Calculated properties

Calculations on Si-P-O glass (cation ratio Si:P = 71:29) with r2SCAN with HSE06's shift (remark: a learned potential made the glass) yield a theoretical Tauc gap of 7.476 eV and a refractive index at 633 nm of 1.493. Calculations on melt-quenched amorphous Si-Al-O-N (cation ratio Si:Al = 94:6, N/(N+O) = 0.88) with r2SCAN with HSE06's shift (remark: a learned potential made the glass) yield a theoretical Tauc gap of 4.717 eV and a refractive index at 633 nm of 1.969. Calculations on amorphous La79Mg21 oxide with r2SCAN with HSE06's shift (remark: a learned potential made the glass) yield a theoretical Tauc gap of 4.810 eV and a refractive index at 633 nm of 2.034. With r2SCAN with HSE06's shift, we obtain for amorphous Hf71Mg16Ti13 oxide (remark: a learned potential made the glass) a theoretical Tauc gap of 4.361 eV and a refractive index at 633 nm of 2.099.